formula & space group & method & result \\
\hline
PbBiFeTiO$_{6}$ & Imm2, orthorhombic & r2SCAN+SOC & MAE per unit volume 0.049 MJ/m³; MCA energy 0.041 meV per magnetic atom \\
Ni$_{7}$Sn & P$\bar{6}$m2, hexagonal & r2SCAN+SOC & MAE per unit volume 0.54 MJ/m³; MCA energy 0.045 meV per magnetic atom; anisotropy field 2.9 T; dimensionless magnetic hardness (κ) 1.75; theoretical maximum energy product 44 kJ/m³ \\
Y$_{2}$Mn$_{2}$C$_{3}$ & C2/m, monoclinic & r2SCAN+SOC & MAE per unit volume 0.18 MJ/m³ \\
Hf$_{3}$VPd$_{12}$ & P4/mmm, tetragonal & r2SCAN+SOC & MAE per unit volume -0.044 MJ/m³; MCA energy -0.068 meV per magnetic atom \\
Ti$_{3}$Co & Cmcm, orthorhombic & r2SCAN+SOC & MAE per unit volume 0.072 MJ/m³; MCA energy 0.028 meV per magnetic atom \\
MgTi$_{5}$Co$_{4}$ & P4/mmm, tetragonal & r2SCAN+SOC & MAE per unit volume -0.074 MJ/m³; MCA energy -0.017 meV per magnetic atom \\
ZrNbMn$_{2}$ & P4/mmm, tetragonal & r2SCAN+SOC & MAE per unit volume -0.29 MJ/m³; MCA energy -0.064 meV per magnetic atom \\
YMnSi & P4/nmm & r2SCAN+SOC & MAE per unit volume 0.28 MJ/m³; MCA energy 0.10 meV per magnetic atom \\
delafossite AgCrO2 & R-3m & r2SCAN+SOC & MAE per unit volume -0.34 MJ/m³; MCA energy -0.10 meV per magnetic atom \\
Co2VIn & P4/mmm & r2SCAN+SOC & MAE per unit volume -0.22 MJ/m³; MCA energy -0.037 meV per magnetic atom \\
Tl2SnVF6 & Pmmn & r2SCAN+SOC & MAE per unit volume 0.026 MJ/m³; MCA energy 0.030 meV per magnetic atom \\
Zr$_{3}$FeC & Cmcm, orthorhombic & r2SCAN+SOC & MAE per unit volume 0.38 MJ/m³ \\
Co4Ir & I4/m & r2SCAN+SOC & MAE per unit volume -5.17 MJ/m³; MCA energy -0.48 meV per magnetic atom \\
Sr$_{2}$Mn$_{2}$Cu$_{15}$ & R$\bar{3}$m, rhombohedral & r2SCAN+SOC & MAE per unit volume 0.034 MJ/m³; MCA energy 0.029 meV per magnetic atom \\
MgNi$_{8}$ & I4/mmm, tetragonal & r2SCAN+SOC & MAE per unit volume -0.19 MJ/m³; MCA energy -0.015 meV per magnetic atom \\
V$_{2}$Pd$_{3}$Pt & Pmm2, orthorhombic & r2SCAN+SOC & MAE per unit volume 1.35 MJ/m³; MCA energy 0.36 meV per magnetic atom \\